Simulation summary

Calculations on an iodine-for-chlorine substitution (ICl) in a sheet of HfS2Cl2 (1 out of 12) with HSE03 yield an ionisation energy of 6.57 eV.

With BEEF-vdW, we obtain for the (11-20) surface of Sc2ZrN2 [R-3m] (11.2 Å film) (remark: doubtful: it includes the strain energy of another functional's geometry) a surface formation energy of 2.02 J m⁻².

Calculations on monoclinic Nb2W2S7Te [Cm] with r²SCAN+SOC yield a DOS within ~0.4 eV of EF of 0.458 states/eV per atom.

With AM05, we obtain for hexagonal ScZrSe3 [P-6c2] a DOS within ~0.4 eV of EF of 0.322 states/eV per atom.